{"formula": "Ru₂NbTa", "sg": "P4/mmm, no. 123", "case": "+1.6% biaxial strain in the (001) plane, other dimensions held", "xc": "rev-vdW-DF2", "density of states within about 0.2 eV of the Fermi level [states/eV per atom]": 0.907, "mean Fermi velocity [10⁵ m/s]": 3.728}
{"formula": "CdCuSSe", "sg": "P3m1", "case": "at 4 GPa", "xc": "DFT (LDA)", "density of states within about 0.2 eV of the Fermi level [states/eV per atom]": 0.573, "mean Fermi velocity [10⁵ m/s]": 3.768}
{"formula": "BiPt₂", "sg": "P4/nmm, no. 129", "case": "+1% biaxial strain in the (100) plane, other dimensions held", "xc": "DFT-PBE", "density of states within about 0.2 eV of the Fermi level [states/eV per atom]": 0.516, "energy relative to the unstrained cell [meV/atom]": 3.360, "mean in-plane stress, positive in tension [GPa]": 2.590}
{"formula": "SnHfTe₄", "case": "2D sheet", "xc": "DFT-PBEsol", "density of states within about 0.2 eV of the Fermi level [states/eV per atom]": 0.315}
{"formula": "B2 RuAl", "sg": "Pm-3m", "xc": "revPBE", "density of states within about 0.2 eV of the Fermi level [states/eV per atom]": 0.813, "mean Fermi velocity [10⁵ m/s]": 5.449}
{"formula": "Ti", "sg": "P6/mmm, no. 191", "case": "+3% biaxial strain in the (10-10) plane", "xc": "DFT-PBE", "density of states within about 0.2 eV of the Fermi level [states/eV per atom]": 1.036, "energy relative to the unstrained cell [meV/atom]": 21.15, "mean in-plane stress, positive in tension [GPa]": 6.217}
{"formula": "bcc Sb", "xc": "WC", "density of states within about 0.2 eV of the Fermi level [states/eV per atom]": 0.605, "mean Fermi velocity [10⁵ m/s]": 14.49}
{"formula": "ReSTe", "sg": "P-6m2", "xc": "SCAN", "density of states within about 0.2 eV of the Fermi level [states/eV per atom]": 0.774}
{"formula": "SbMnO₃", "sg": "P6₃/mmc, no. 194", "xc": "DFT-PBEsol", "density of states within about 0.2 eV of the Fermi level [states/eV per atom]": 0.147, "spin polarisation near the Fermi level [%]": 73.03, "largest spin moment on one atom [μB]": 3.599}
{"formula": "Bi₅Cd", "sg": "P-62m, no. 189", "case": "at 6 GPa", "xc": "DFT-PBE", "remark": "doubtful", "density of states within about 0.2 eV of the Fermi level [states/eV per atom]": 0.547}
{"formula": "L12 Ni₃Pt", "case": "at 4 GPa", "xc": "DFT-PBEsol", "density of states within about 0.2 eV of the Fermi level [states/eV per atom]": 1.627, "mean Fermi velocity [10⁵ m/s]": 2.557, "spin polarisation near the Fermi level [%]": -65.50, "largest spin moment on one atom [μB]": 0.748}
{"formula": "Sn₃Si", "sg": "P3m1, no. 156", "case": "-0.75% uniaxial strain along [0001]", "xc": "DFT-PBEsol", "density of states within about 0.2 eV of the Fermi level [states/eV per atom]": 0.094, "energy relative to the unstrained cell [meV/atom]": 0.523, "uniaxial stress, positive in tension [GPa]": -0.746}
{"formula": "TaRuBa₂O₆", "sg": "P4/mmm, no. 123", "case": "+3.6% biaxial strain in the (001) plane", "xc": "DFT-PBEsol", "density of states within about 0.2 eV of the Fermi level [states/eV per atom]": 0.310, "spin polarisation near the Fermi level [%]": -41.09, "largest spin moment on one atom [μB]": 0.912, "energy relative to the unstrained cell [meV/atom]": 38.05, "mean in-plane stress, positive in tension [GPa]": 12.15}
{"formula": "RuPdZnPb", "sg": "P4mm", "case": "+1.6% biaxial strain in the (001) plane, other dimensions held", "xc": "r2SCAN+rVV10", "density of states within about 0.2 eV of the Fermi level [states/eV per atom]": 0.415, "mean Fermi velocity [10⁵ m/s]": 4.874, "energy relative to the unstrained cell [meV/atom]": 8.333, "mean in-plane stress, positive in tension [GPa]": 4.960}
{"formula": "TaSe₂", "case": "2D sheet, on the lattice of MoSe2", "xc": "DFT-PBEsol", "density of states within about 0.2 eV of the Fermi level [states/eV per atom]": 0.900}
{"formula": "MoWN₂", "sg": "Pmm2, no. 25", "case": "+1% biaxial strain in the (001) plane", "xc": "DFT-PBE", "density of states within about 0.2 eV of the Fermi level [states/eV per atom]": 0.539, "mean Fermi velocity [10⁵ m/s]": 5.258, "energy relative to the unstrained cell [meV/atom]": 4.781, "mean in-plane stress, positive in tension [GPa]": 7.339}
{"formula": "AlTi", "sg": "P3m1, no. 156", "xc": "WC", "density of states within about 0.2 eV of the Fermi level [states/eV per atom]": 0.882}
{"formula": "Ti₃NbC₂Si₂", "sg": "Pmm2, no. 25", "xc": "DFT-PBE", "density of states within about 0.2 eV of the Fermi level [states/eV per atom]": 0.647}
{"formula": "V₂SnCGe₂", "sg": "P3m1, no. 156", "xc": "rev-vdW-DF2", "density of states within about 0.2 eV of the Fermi level [states/eV per atom]": 0.750}
{"formula": "FeSe", "sg": "P4/nmm, no. 129", "case": "-1% biaxial strain in the (001) plane", "xc": "DFT (LDA)", "remark": "doubtful", "density of states within about 0.2 eV of the Fermi level [states/eV per atom]": 0.773, "mean Fermi velocity [10⁵ m/s]": 2.493}
{"formula": "Ga₂Hg₂Se₃Te", "sg": "P3m1, no. 156", "xc": "PBE+D3", "density of states within about 0.2 eV of the Fermi level [states/eV per atom]": 0.522}
{"formula": "ZrHfIn₂Si₂", "sg": "P-3m1, no. 164", "case": "at 6 GPa", "xc": "DFT-PBE", "density of states within about 0.2 eV of the Fermi level [states/eV per atom]": 0.673}
{"formula": "Ag₈S", "sg": "Immm, no. 71", "case": "started as Immm", "xc": "DFT (LDA)", "density of states within about 0.2 eV of the Fermi level [states/eV per atom]": 0.185}
{"formula": "Al₂CuRh", "sg": "Fm-3m, no. 225", "xc": "optB88-vdW", "density of states within about 0.2 eV of the Fermi level [states/eV per atom]": 0.356, "mean Fermi velocity [10⁵ m/s]": 8.502}